Computed values

compound; symmetry; system; theory; remark; result
clean (0001) surface of cobalt; -; "Mg atom (in C5H5Mg; bonded to 5 C, and to 3 Co of the surface) of reacted MgCp2 (split into C5H5Mg (on Co) and C5H5 (on Co)), 1.19 nm⁻² coverage"; PBEsol ΔSCF on r2SCAN+rVV10 geometries; "its lab check passed, but had no case like this; its calibration, in a metal, may not carry over; other products may be lower"; BE(Mg 2p3/2) relative to the Fermi edge with single-line experimental calibration 49.77 eV
gas-phase reaction B(iPr)3 → B(iPr)2 + iPr; -; -; ωB97M(2)//PBE0-D3(BJ); not checked against measurements; enthalpy of bond dissociation at 298 K 406.9 kJ/mol
clean (110) surface of tungsten; -; F atom (bonded to Hf) of intact adsorbed HfF4, 0.88 nm⁻² coverage; r2SCAN ΔSCF on r2SCAN+rVV10 geometries; not checked against measurements; "F 1s binding energy shift relative to F bonded to Hf in gas-phase HfF4 (work function of the adsorbate-free surface added) -3.14 eV; F 1s initial-state shift vs. Hf-bound F in HfF4(g), adsorbate-free surface work function added -0.74 eV; final-state component ΔE_final of the F 1s shift from F bonded to Hf in HfF4 gas, after addition of the work function of the surface without adsorbate -2.40 eV"
hydroxylated (101) surface of α-cristobalite SiO2, 4.9 OH nm⁻², all single silanols; -; reaction O-H* + Hf(NEtMe)4 → O-Hf(NEtMe)3* + HNEtMe (first ligand exchange), 1.63 nm² slab cell; HSE06-D3(BJ)//r2SCAN+rVV10; "r2SCAN+rVV10 missed its lab check on barriers; a barrierless path may exist; a lower path may exist"; "activation barrier from the adsorbed state 0.03 eV; ΔE_TS with reactants at infinite separation as reference -1.27 eV"
the 180° domain wall on (10-10) in wurtzite Al0.954La0.046N; -; the zigzag inversion boundary IDB*, one random arrangement of 216 sites; r2SCAN+rVV10; -; "single-domain lattice constant a 3.143 Å; lattice parameter c of a single domain 5.037 Å"
formation of Al(N(CH3)2)3Cl* and RhCl2* from Al(N(CH3)2)3* and RhCl3* on the Al/Rh termination of RhAl(110); -; -; rev-vdW-DF2; this method puts whole depositions too far uphill; energy of reaction with all species adsorbed separately -0.72 eV
the gas-phase dissociative ionization e⁻ + ZrCl3I → ZrCl3⁺ + I + 2 e⁻; -; -; B2GP-PLYP-D3(BJ)//ωB97X-D3(BJ); not checked against measurements; thermodynamic energy threshold E_thr at 0 K 11.39 eV
Li2LaTa2O7; I4/mmm, #139; geometry optimized at the r²SCAN level; LAK; -; "specific Sharvin conductance, (001) plane 0.00941 ×10¹⁵ S/m²; specific Sharvin conductance, (100) plane 0.235 ×10¹⁵ S/m²; specific Sharvin conductance, (110) plane 0.247 ×10¹⁵ S/m²; specific Sharvin conductance, (101) plane 0.230 ×10¹⁵ S/m²; specific Sharvin conductance, (111) plane 0.244 ×10¹⁵ S/m²"
Ge-Si bond breaking by H2O in the water-solvated GeH2(OH)-SiH3 cluster model of SiGe; -; +3 explicit H2O, pure H2O, direct, no adduct; ωB97M-V/SMD//B3LYP-D4; this method missed its lab check; "electronic energy of the reactant complex relative to the isolated reactants -28.9 kJ/mol; electronic energy of the first transition state relative to the separated reactants (Ge-O forms, Ge-Si breaks and H transfer) 130.5 kJ/mol; ΔE_elec(separated reactants → IM, bond cleaved, new group on the centre) 114.4 kJ/mol; TS2 electronic energy (2 × H transfer, vs. free reactants) 122.1 kJ/mol; electronic energy of the product complex relative to the isolated reactants -42.1 kJ/mol"
gas-phase dissociative ionization e⁻ + Fe(acac) → Fe + acac⁺ (rearranged) + 2 e⁻; -; acac: acetylacetonato; ωB97M-V//ωB97X-D3(BJ); "not checked against measurements; a ground state's spin is unsure"; thermodynamic energy threshold E_thr at 0 K 11.50 eV
gaseous SiOBr2; -; name: dibromooxosilicon; ωB97M-V//ωB97X-D3(BJ); -; "Si 3s weight in the excess-electron MO of the relaxed anion 27 %; Br 4p weight in the excess-electron MO of the relaxed anion 27 %; Si 3p weight in the excess-electron MO of the relaxed anion 22 %; O 2p weight in the excess-electron MO of the relaxed anion 17 %; proportion of the added electron's orbital lying outside the occupied shells of the free atoms at the optimized anion geometry 6 %; root-mean-square orbital radius r_rms of the excess electron (relaxed anion) 2.1 Å"
amorphous InGaZnO4; -; "In atom (bonded to 6 O; 3.70 Å from the defect) at an O vacancy holding one H (charge +1; as H on metal; the missing O was bonded to 1 In, 1 Ga and 2 Zn; nearest metals Ga at 1.9 Å, In at 2.3 Å, Zn at 2.6 Å, Zn at 3.1 Å and In at 3.6 Å)"; HSE06 on r2SCAN geometries; "such values missed their lab check, which had only other elements; a learned potential made the glass; includes a lasting rearrangement of the glass"; ¹¹⁵In C_Q -153 MHz